Simulation summary

Q: What does DFT (r2SCAN) give for interstitial carbon (C_i) in cobalt [Fm-3m] (supercell with 108 lattice sites) (remark: not checked against measurements; r2SCAN overstates cobalt's moment)?
A: The site preference energy over off-center C in a vacant Co site (any replaced atom returned to the bulk) is 1.35 eV.